crystal; symmetry; method; result
TiW₂Mn intermetallic; P4/nmm; MGGAC; "reflectance at 589 nm 54.05 %; n at 589 nm 4.056; extinction coefficient k at 589 nm 3.122; n at 193 nm 1.301; extinction coefficient k at 193 nm 3.082"
Ta7VC4; Pm; DFT (PBEsol); volume per atom 13.3 Å³ per atom